First-principles data

According to RPBE, TiNbSi4 (space group F222) (remark: doubtful: it includes the strain energy of another functional's geometry) has a ΔEf of -0.52 eV/atom.